{"compound": "diamond cubic Si", "space_group": "Fd-3m", "system": "interstitial Si, charge +1, spin 1/2, about C3v symmetry, nucleus: Si with 4 Si at 2.35 to 2.38 Å, 3.06 Å from the atom with the most spin, mean of 3 alike", "method": "HSE06", "remark": "this charge is never the stable one", "spin-up minus spin-down electron count in the atom's Voronoi cell [electrons]": 0.021, "s-orbital spin population in the atom's PAW sphere [electrons]": 0.002, "p contribution to the site's PAW-sphere spin magnetisation [electrons]": 0.003, "N_d↑ − N_d↓ in the atom's PAW sphere [electrons]": 0.002}
{"compound": "monoclinic HfO2", "space_group": "P21/c", "system": "Ti on Hf's site next to a vacancy of O, charge +1, spin 1/2, on the O site with 3 Hf at a mean 2.08 Å, about C1 symmetry, nucleus: Hf with 7 O at 2.04 to 2.24 Å, 3.43 Å from the atom with the most spin", "method": "PBEsol on HSE06 geometries", "spin-up minus spin-down electron count in the atom's Voronoi cell [electrons]": 0.002}
{"compound": "quartz (SiO₂)", "space_group": "P3₂21", "system": "Ge replacing Si, charge -1, spin 1/2, about C1 symmetry, nucleus: O with 1 Si at 1.59 Å and 1 Ge at 1.88 Å, 1.88 Å from the atom with the most spin, mean of 2 alike", "method": "r2SCAN on HSE06 geometries", "remark": "a lower, rearranged state exists", "spin-up minus spin-down electron count in the atom's Voronoi cell [electrons]": 0.194}
{"compound": "4H-SiC", "system": "Cl replacing C paired with the O interstitial, 4H polytype, charge 0, spin 1/2, on the quasi-cubic site of C, about Cs symmetry, nucleus: Si with 4 C at 1.87 to 1.90 Å and 1 Si at 2.59 Å, 2.59 Å from the atom with the most spin, mean of 2 alike", "method": "HSE06", "spin-up minus spin-down electron count in the atom's Voronoi cell [electrons]": 0.059, "s-orbital spin population in the atom's PAW sphere [electrons]": 0.002, "p contribution to the site's PAW-sphere spin magnetisation [electrons]": 0.003, "N_d↑ − N_d↓ in the atom's PAW sphere [electrons]": 0.015}
{"compound": "beta-Si₃N₄", "space_group": "P6₃/m", "system": "Ti interstitial, charge 0, spin 1, about Ci symmetry, nucleus: Si with 4 N at 1.73 to 1.74 Å, 3.47 Å from the atom with the most spin, mean of 2 alike, the lower in isotropic coupling's size of 2 such", "method": "r2SCAN on HSE06 geometries", "remark": "this charge is never the stable one", "spin-up minus spin-down electron count in the atom's Voronoi cell [electrons]": 0.000}